## Nb/1H-WSe2 free-standing monolayer with two adjacent top-face Se monovacancies (one Nb atom), landing site when arriving from above, periodic 79-atom sheet
r2SCAN+rVV10 results
highest occupied level relative to vacuum on the atom side: -4.56 eV
E_LUMO vs. vacuum level on the side with the atom: -4.10 eV

## one Mn atom on free-standing pristine monolayer h-BN, at 2% biaxial tension, adsorption site, 72-atom periodic sheet
HSE06+rVV10 on r2SCAN+rVV10 geometries results
highest occupied level relative to vacuum on the atom side: -4.63 eV
E_LUMO vs. vacuum level on the side with the atom: -1.51 eV

## single Re atom on freestanding 1H-MoTe2 monolayer with one Te vacancy in the top Te layer, landing site when arriving from above, periodic 62-atom sheet
r2SCAN+rVV10 results
highest occupied level relative to vacuum on the atom side: -4.92 eV
E_LUMO vs. vacuum level on the side with the atom: -4.35 eV

## one Ta adatom on freestanding perfect 1H-MoS2 monolayer with the in-plane lattice expanded by 4% biaxially, adsorption site, 81-atom periodic sheet
r2SCAN+rVV10 results
highest occupied level relative to vacuum on the atom side: -5.11 eV
E_LUMO vs. vacuum level on the side with the atom: -4.81 eV

## one V atom on free-standing monolayer 1H-WSe2 with a vacancy of one W and three of its Se neighbours (cut from the upper face), where it lands from above, in a periodic sheet of 77 atoms
r2SCAN+rVV10 results
highest occupied level relative to vacuum on the atom side: -5.34 eV
E_LUMO vs. vacuum level on the side with the atom: -4.95 eV

## one Hf atom on free-standing monolayer 1H-MoS2 with Re in place of one Mo, where it lands, in a periodic sheet of 81 atoms
HSE06+rVV10 on r2SCAN+rVV10 geometries results
highest occupied level relative to vacuum on the atom side: -4.69 eV
E_LUMO vs. vacuum level on the side with the atom: -4.00 eV

## Sc single atom + V_S(top) + V_S(bottom), nearest pair, in free-standing 1T-ZrS2 monolayer, adsorption site, 46-atom periodic sheet
r2SCAN+rVV10 results
highest occupied level relative to vacuum on the atom side: -5.22 eV
E_LUMO vs. vacuum level on the side with the atom: -4.99 eV

## one Pb adatom on free-standing monolayer 1T-PtSe2 with one Pt vacancy, landing site when arriving from above, periodic 47-atom sheet
r2SCAN+rVV10 results
highest occupied level relative to vacuum on the atom side: -5.06 eV
E_LUMO vs. vacuum level on the side with the atom: -4.36 eV

## individual Pb atom on a free-standing 1H-MoTe2 membrane with a single-atom Mo vacancy, adsorption site, 62-atom periodic sheet
r2SCAN+rVV10 results
highest occupied level relative to vacuum on the atom side: -4.59 eV
E_LUMO vs. vacuum level on the side with the atom: -4.23 eV

## isolated Cd atom on free-standing monolayer h-BN with a tetravacancy (one N and its 3 neighbours removed) whose 6 rim sites are occupied by O, adsorption site, 68-atom periodic sheet
r2SCAN+rVV10 results
highest occupied level relative to vacuum on the atom side: -4.92 eV
E_LUMO vs. vacuum level on the side with the atom: -1.05 eV

## one Sr atom on free-standing monolayer 1H-MoSe2 with a vacancy of one Mo and three of its Se neighbours (cut from the upper face), where it lands from above, in a periodic sheet of 77 atoms
r2SCAN+rVV10 results
highest occupied level relative to vacuum on the atom side: -4.39 eV
E_LUMO vs. vacuum level on the side with the atom: -4.01 eV

## one Ga atom on substrate-free monolayer 1H-WS2 with an isolated O_S point defect in the top S sublayer, landing site when arriving from above, periodic 81-atom sheet
HSE06+rVV10 on r2SCAN+rVV10 geometries results
remark: the spin state depends on the k-mesh
highest occupied level relative to vacuum on the atom side: -3.92 eV
E_LUMO vs. vacuum level on the side with the atom: -3.66 eV